Calculations on Li3Ga2Nb4O8 (P-3m1) with DFT (r2SCAN) yield an average volume per atom of 11 Å3/atom. With r2SCAN+rVV10, we obtain for KSc4Zr4Nb2C9F2 (R3m) a fractional area of the dominant set of symmetry-equivalent faces on the Wulff polyhedron of 68 %, a formation energy of a 5 nm nanoparticle of -1.132 eV atom⁻¹ and a sphericity of the equilibrium crystal shape of 0.58. With DFT (r2SCAN), we obtain for BaNd2Ir2H12Te (P21/m) a heat of formation of -0.7 eV atom⁻¹. With DFT (r2SCAN), we obtain for the La15Pt44B16(001) surface (I4mm) an E_surf of 1.2 J m⁻². With the study of a defect (r2SCAN, against HSE06's band edges), we obtain for Cu in an interstitial position in Be3WN4 (Pmn21) a defect formation enthalpy at mid-gap E_F under the growth conditions most favourable to the defect of 2.85 eV and a copper interstitial defect formation energy relative to the pure element, with the Fermi level at midgap of 2.85 eV. With DFT (r2SCAN), we obtain for RbHf2Zr3N6 (P-6m2) a net magnetization of 0.0 μB per atom. With r2SCAN+rVV10, we obtain for Cs3SeS4 (P-1) a shear modulus G of 6 GPa and an E of 15 GPa. With DFT (r2SCAN), we obtain for the Co4Si(001) surface (P-1) an E_surf of 1.9 J m⁻².